Simulation summary

We ran LDA on AuSbO4 in No. 15 and found that its electron effective mass m* is 0.82 m_e.
When HfSn2S2Se4 in No. 156 is calculated with LDA (remark: doubtful: the gap is so narrow that the bands may be inverted), the electron effective mass m* is 0.42 m_e.
We ran PBEsol on AgBi2PO6 in No. 10 (remark: doubtful: the gap is so narrow that the bands may be inverted) and found that its electron effective mass m* is 0.79 m_e.
We ran BEEF-vdW on B5N2P2As in No. 8 and found that its electron effective mass m* is 0.36 m_e.
We ran M11-L on Sr2Li2AsPO8 in No. 38 and found that its electron effective mass m* is 0.59 m_e.
When K2TiO3 in Imm2 is calculated with PBEsol (remark: doubtful), the electron effective mass m* is 2.56 m_e.
We ran r2SCAN+D3(BJ)-ATM on CaPdO3 in No. 12 and found that its electron effective mass m* is 2.14 m_e.
When BaSrCd4N4 in C2/m is calculated with HSEsol, the electron effective mass m* is 0.10 m_e.
When ZrGeO4 in No. 109 is calculated with PBEsol, the electron effective mass m* is 0.37 m_e.
When GaBNAs in No. 187 is calculated with OFR2, the electron effective mass m* is 0.13 m_e.
We ran r²SCAN on In2Ga3BN6 in No. 25 and found that its electron effective mass m* is 0.16 m_e.
We ran r²SCAN on Ba2LuO3Cl in No. 129 and found that its electron effective mass m* is 0.65 m_e.
When RbClF in No. 139 is calculated with EV93, the electron effective mass m* is 2.18 m_e.
When ZnIn2S2Se2 in P1 is calculated with optB88-vdW+U, the electron effective mass m* is 0.15 m_e.
We ran LDA on MgBeSi2As4 in No. 82 and found that its electron effective mass m* is 0.43 m_e.
We ran LDA on Zn2CdTe3 in No. 36 and found that its electron effective mass m* is 0.08 m_e.